Q: What does MS1 give for Ti5Ru (#123)?
A: The density of states within about 0.2 eV of the Fermi energy is 1.288 states/eV per atom.

Task: estimate the MACE-MPA-0 (machine-learned potential) result for HfZrO3 (C2/m).
Answer: heat of formation -3.0 eV atom⁻¹